DFT results

## Sc6Ru5In [Immm]
DFT-r2SCAN results
rigidity modulus: 62 GPa
tensile modulus: 161 GPa